Al₆MgLu₄O₁₆ [C2/m], neutral O vacancy defect by r²SCAN -> change of the net moment by a vacancy 0.00 μB
Nb₇TiN₁₂ [Pm], neutral N vacancy defect by r²SCAN -> change of the net moment by a vacancy 0.00 μB
Be₂SbI [I-42d], neutral Be vacancy defect by r²SCAN -> change of the net moment by a vacancy 0.00 μB
Ir2Ga [Pm], neutral Ir vacancy by r²SCAN -> change of the net moment by a vacancy 0.00 μB
Co₂Ti₄Ge₃ [Amm2], neutral Ti vacancy defect by r²SCAN -> change of the net moment by a vacancy 3.1 μB
Ra3SnSi3Se [Pnma], neutral Se vacancy by r²SCAN+rVV10 -> change of the net moment by a vacancy 0.00 μB
In₂PdRh [Fm-3m], neutral Pd vacancy defect by r²SCAN -> change of the net moment by a vacancy 0.00 μB
Al₅CuO₉ [P-3], neutral O vacancy defect by HSE -> change of the net moment by a vacancy -2 μB
Ni₂Co₂Mn₂ScSb₃ [I-4m2], neutral Co vacancy defect by r²SCAN -> change of the net moment by a vacancy -2.61 μB
Pd₃Cs₂Se₄ [Fmmm], neutral Se vacancy defect by r²SCAN -> change of the net moment by a vacancy 0.00 μB
CoRb₂Te₃O₁₂ [P-1], neutral O vacancy defect by r²SCAN+U -> change of the net moment by a vacancy 2 μB
SnNiSi₂O₆ [C2/c], neutral Sn vacancy defect by r²SCAN+U -> change of the net moment by a vacancy 2 μB
Mo₃Li₂S₄ [P-1], neutral S vacancy defect by r²SCAN -> change of the net moment by a vacancy 0.00 μB
TaSbO5 [Cc], neutral O vacancy by r²SCAN -> change of the net moment by a vacancy 0.00 μB
ordered Sc₀.₅Al₀.₅N [R-3m], neutral N vacancy defect by r²SCAN -> change of the net moment by a vacancy 0.00 μB
Al₂In₆ZnGeN₁₀ [P1], neutral N vacancy defect by r²SCAN -> change of the net moment by a vacancy 0.00 μB